Calculated properties

When holes in C12H12CdN12 in P-1 is calculated with r2SCAN + SOC (remark: The holes are so heavy that they may hop rather than move in bands, which the calculation assumes), the Seebeck coefficient at 900 K and a carrier concentration of 1e+18 cm⁻³ is 836 uV/K, the Seebeck coefficient at 900 K and a carrier concentration of 1e+19 cm⁻³ is 638 uV/K, the Seebeck coefficient at 900 K and a carrier concentration of 1e+20 cm⁻³ is 440 uV/K and the Seebeck coefficient at 900 K and a carrier concentration of 1e+21 cm⁻³ is 242 uV/K.

When holes in CaIr2B2 in Fddd is calculated with r2SCAN + SOC (remark: The undoped crystal's own electrons and holes change the coefficient by 10 μV/K or more up to 10²¹ per cm³ at 300 K, up to 10²¹ at 600 K and up to 10²¹ at 900 K, and the second set's often at heavier doping and lower temperature too. Those values hang on the overlap, and on giving electrons and holes the same relaxation time. r2SCAN can close a real gap. HSE06 gives these bands no gap), the Seebeck coefficient at 900 K and a carrier concentration of 1e+18 cm⁻³ is 30 uV/K, the Seebeck coefficient at 900 K and a carrier concentration of 1e+19 cm⁻³ is 30 uV/K, the Seebeck coefficient at 900 K and a carrier concentration of 1e+20 cm⁻³ is 31 uV/K and the Seebeck coefficient at 900 K and a carrier concentration of 1e+21 cm⁻³ is 37 uV/K.